First-principles data

[one-shot HSE06 on r2SCAN+rVV10 orbitals and geometries] freestanding (010)-oriented HfO2 thin film 6 cation layers thick, cut from the ferroelectric orthorhombic Pca2_1 phase, bulk P along [001], NH-substituted surfaces (2 O replaced per 26 Å² on each) (remark: not checked against measurements; the bare film is only metastable): ΔE per O → NH substitution vs. the bare slab (NH3 in, H2O out, negative if favorable) = 0.807 eV
[transition-state theory on r2SCAN+rVV10] single Mg adatom on bare CoSi2(111), ending in a Si-Co-Si trilayer (remark: this method missed its lab check on barriers): k_hop per path along the easiest direction (T = 25 °C) = 0.27 s⁻¹, k_hop per path along the easiest direction (T = 100 °C) = 130 s⁻¹, k_hop per path along the easiest direction (T = 250 °C) = 160000 s⁻¹, k_hop per path along the easiest direction (T = 400 °C) = 8.3e+06 s⁻¹
[ωB97X-D3(BJ)] gas-phase ligand exchange Ni(CH2CHCH2)Cp + SiH2I2 → NiCpI + SiH2ICH2CHCH2: first reactant's reacting Ni–C bond length = 1.94 Å, Mayer bond order of the reacting Ni-C bond in the first reactant = 1.96, atomic charge of Ni in the first reactant from Hirshfeld population analysis = 0.10 e, Si–I bond length (reacting bond, second reactant) = 2.41 Å, Si–I Mayer bond order in the second reactant (reacting bond) = 1.18, q_Hirshfeld(Si) in reactant 2 = 0.24 e
[HSE06] Cu2O in Pn-3m, interstitial potassium atom (K_{i}), in the most stable geometry along its diffusion pathway (remark: a rival form or path lies close; not checked against measurements): relaxation volume of the defect with charge +1, electron chemical potential at the VBM = 24.7 Å³, relaxation volume ΔV_rel of the +1 charge state, Fermi energy at the conduction band edge = 28.5 Å³
[PBEsol] Mn2 cluster adsorbed on clean MgO(100), most stable configuration found, no reaction with the surface (remark: the same calculation in r2SCAN+rVV10 missed its lab check): island binding energy per atom with respect to well-separated adatoms (> 0 if bound) = 0.40 eV, energy required to detach a single atom from the cluster onto the bare surface as an isolated adatom = 0.79 eV, average energy per atom needed to remove all atoms of the cluster from the surface to vacuum as free atoms = 1.45 eV
[RPBE on r2SCAN+rVV10 geometries] shorted capacitor of tetragonal (P42/nmc) Hf0.5Zr0.5O2 (100) between RuAl(110) electrodes, 8 cation planes thick, ordered alloy, clamped to the polar phase's lattice, pseudocubic indices, fourfold axis in the plane along the polar phase's long axis, CsCl-type RuAl strained to fit the film, abrupt single-domain model (remark: not checked against measurements): magnitude of E⊥ in the film = 0.1 MV/cm
[r²SCAN] zinc-blende SeZn, gold-for-zinc substitution (AuZn), spin state with total moment 2 μB for defect charge +1 and 1 μB for defect charge 0 (remark: from an extrapolated curve; such barriers missed their lab check, and real ones can be far lower): Marcus barrier for hole capture in charge state 0 = 0.01 eV
[PBE0-D3(BJ)//ωB97X-D3(BJ)] gas-phase dissociative ionization e⁻ + Se(NH2)(NHtBu) → Se(NH2) + NHtBu⁺ (rearranged) + 2 e⁻ (remark: not checked against measurements): thermochemical onset at 0 K = 7.05 eV